AgPdO(PO₄) (#2) by r²SCAN → elastic constant (C45) 12.4 GPa, elastic constant (C46) 4.2 GPa, elastic constant (C56) 9.1 GPa
Sc₈RhCu₂ (#12) by r²SCAN → elastic constant (C44) 48.9 GPa, elastic constant (C55) 22.6 GPa, elastic constant (C66) 50.8 GPa, elastic constant (C15) -2.1 GPa, elastic constant (C25) 0.8 GPa, elastic constant (C35) -4.5 GPa